{"formula": "C2Zr3", "sg": "P6_3/mmc", "xc": "DFT (PBE)", "remark": "without LO-TO splitting", "maximum zone-center phonon frequency (no LO-TO splitting) [cm^-1]": 586}
{"formula": "Ga4In4SSe7", "sg": "P3m1", "case": "at 4 GPa", "xc": "PBE+D3(BJ)", "harmonic average of the effective mass of holes over crystal directions [m_e]": 0.184}